Simulation summary

Calculations on Na dissolved in Ni2Al3 [P-3m1, trigonal] (element-rich limits at μ_i = μ_i(pure element) or where a vacancy formation energy reaches zero, other compounds neglected) with DFT-r2SCAN (remark: this method missed its lab check; this route is in doubt) yield an equilibrium activation energy of diffusion by Ni vacancies, from its most stable site (Ni-rich) of 5.61 eV, an equilibrium activation energy of diffusion by Al vacancies, from its most stable site (Ni-rich) of 2.92 eV, an equilibrium activation energy of diffusion by Ni vacancies, from its most stable site (Al-rich) of 1.88 eV and an equilibrium activation energy of diffusion by Al vacancies, from its most stable site (Al-rich) of 4.51 eV. Calculations on Hf dissolved in nickel monosilicide (NiSi) [Pnma, orthorhombic] (element-rich limits at μ_i = μ_i(pure element) or where a vacancy formation energy reaches zero, other compounds neglected) with PBEsol on r2SCAN geometries (remark: the same calculation in r2SCAN missed its lab check; this route is in doubt) yield an equilibrium activation energy of diffusion by Ni vacancies, from its most stable site (Ni-rich) of 6.11 eV and an equilibrium activation energy of diffusion by Ni vacancies, from its most stable site (Si-rich) of 2.56 eV.